DFT results

We ran LDA on polar orthorhombic HfO$_{2}$ (space group Pca2₁) (coherently strained (101) film, -3% biaxial, single ferroelectric domain, 1-axis long, 3-axis parallel to the fluorite-referenced polarization) (remark: not checked against measurements) and found that its elastic constant C$_{11}$ is 485 GPa, its elastic constant C$_{22}$ is 404 GPa, its elastic constant C$_{33}$ is 403 GPa, its elastic constant C$_{23}$ is 150 GPa, its elastic constant C$_{13}$ is 162 GPa and its elastic constant C$_{12}$ is 221 GPa.

When polar orthorhombic (Pca21) HfO2 with Al on 3.12% of the cation sites and Nb on 3.12% of the cation sites (stress-free, one quasi-random Hf30AlNbO64 cell, single domain, axis 1 the long one and 3 along the polarization as counted from fluorite) is calculated with GGA-PBEsol (remark: not checked against measurements), the elastic constant C$_{11}$ is 366 GPa, the elastic constant C$_{22}$ is 391 GPa, the elastic constant C$_{33}$ is 388 GPa, the elastic constant C$_{23}$ is 129 GPa, the elastic constant C$_{13}$ is 109 GPa and the elastic constant C$_{12}$ is 140 GPa.